Simulation summary

According to DFT-r2SCAN, La$_{10}$Ga$_3$Te$_3$ in P$\bar{6}$2m, hexagonal has a Ga 4p orbital occupancy per atom of 2.3, a centre of gravity of the occupied Ga 4p states with respect to the Fermi energy of -0.86 eV, a Te 5s orbital occupancy per atom of 1.6, a centre of gravity of the occupied Te 5s states with respect to the Fermi energy of -12.03 eV, a Te 5p orbital occupancy per atom of 4.2 and a centre of gravity of the occupied Te 5p states with respect to the Fermi energy of -3.90 eV.
According to DFT-r2SCAN, ordered Ba$_{0.5}$Ca$_{0.5}$Sn$_3$ in P$\bar{6}$m2, hexagonal has an optical reflectivity R at 450 nm of 65 %, an optical reflectivity R at 550 nm of 65 %, an optical reflectivity R at 633 nm of 67 % and an optical reflectivity R at 650 nm of 67 %.
At the r²SCAN+rVV10 level, Zr3TeBr7 in P3m1 shows a principal component of the electric field gradient at the zirconium site of -3.88 ×10²¹ V/m², a Zr quadrupolar asymmetry parameter η$_Q$ of 0.03, an unsigned quadrupole coupling constant (QCC) of Zr of 16.5 MHz, a maximum zirconium nuclear quadrupole resonance (NQR) frequency of 4.96 MHz, a principal component of the electric field gradient at the tellurium site of 2.17 ×10²¹ V/m² and a Te quadrupolar asymmetry parameter η$_Q$ of 0.02.
According to r²SCAN + spin-orbit coupling, SrCdIn$_2$Cl$_6$ in P4mm, tetragonal has a valence-band spin splitting of 0.00 meV, a conduction-band spin splitting Δ$_c$ of 0.00 meV and a spin-splitting parameter α of the conduction band of 0.08 eV Å.
At the r²SCAN+rVV10 level, Sr₂SnSbS₅ in Cmc2₁, No. 36 shows an average Bader charge of Sr of 1.57 e, an average Bader charge of Sn of 1.31 e, an average Bader charge of Sb of 1.13 e and an average Bader charge of S of -1.12 e.
According to DFT-HSE06, Rb2TcCl6 in I4/mmm has a theoretical min. direct gap of 3.30 eV.
At the DFT-r2SCAN level, Fe$_2$Pt$_8$Ag in C2/m, monoclinic shows a Fe 3d orbital occupancy per atom of 6.4, a centre of gravity of the occupied Fe 3d states with respect to the Fermi energy of -3.97 eV, a Pt 5d orbital occupancy per atom of 9.0, a centre of gravity of the occupied Pt 5d states with respect to the Fermi energy of -3.36 eV, an Ag 4d orbital occupancy per atom of 9.8 and a centre of gravity of the occupied Ag 4d states with respect to the Fermi energy of -4.54 eV.
According to DFT-r2SCAN, Y2NiRh3Ge4 in P-4m2 has a saturation magnetic polarisation J$_s$ of 0.065 T and a P(E$_F$) of -10 %.
At the DFT-r2SCAN level, Sc$_2$PdAu in P4/mmm, tetragonal shows a resistivity–mean free path product along the worst axis of 8.62 ×10⁻¹⁶ Ω m².
According to DFT-r2SCAN, YScRhPt in P4mm, tetragonal has a resistivity–mean free path product along the worst axis of 12.5 ×10⁻¹⁶ Ω m².
According to r²SCAN+rVV10 shifted to the HSE06 gap, ZnCN3H6I3 in P1 has a photon energy at which the direct absorption coefficient reaches 1 μm⁻¹ of 4.00 eV, a theoretical E$_{onset}$ − E$_g$ of 0.32 eV, a photon energy at which the direct absorption coefficient reaches 10 μm⁻¹ of 5.04 eV, an α$_{direct}$ at λ = 589 nm of 0.00 per μm and an ideal solar conversion efficiency of a 0.5 micron thick PV cell without phonon-assisted absorption of 0.2 %.
At the DFT-r2SCAN level, chrome carbide in Cmcm, orthorhombic shows a resistivity–mean free path product along the worst axis of 71.6 ×10⁻¹⁶ Ω m².
At the r²SCAN+rVV10 level, Rb$_2$TlMg$_2$Br$_7$ in I4/mmm, tetragonal shows a heat of formation of -1.67 eV per atom.
At the r²SCAN+rVV10 level, SrZnAsI in R$\bar{3}$m, rhombohedral shows a conduction-band effective mass of 0.16 m_0.
According to DFT-r2SCAN, Pt6AgSb in Fm-3m has a Pt-5d N(E$_F$) per eV per Pt atom of 0.75, an Ag-4d N(E$_F$) per eV per Ag atom of 0.080, a Sb-5s N(E$_F$) per eV per Sb atom of 0.020 and a Sb-5p N(E$_F$) per eV per Sb atom of 0.056.
At the DFT-r2SCAN level, TlTiV$_4$S$_8$ in C2/m, monoclinic shows a volume per atom of 18.6 Å³/atom.